Calculated properties

Sr(IO₃)₂ (strontium iodate) (P1̄, triclinic) by DFT-r2SCAN → C24 -3.9 GPa, C25 -0.5 GPa, C26 7.4 GPa, C34 3.9 GPa, C35 -0.1 GPa, C36 -3.1 GPa
Sc₄Cu₃Ga (R3̄m, rhombohedral) by DFT-r2SCAN → C11 160 GPa, C12 68.6 GPa, C13 53.1 GPa, C33 172 GPa, C44 41.5 GPa, C14 -16.8 GPa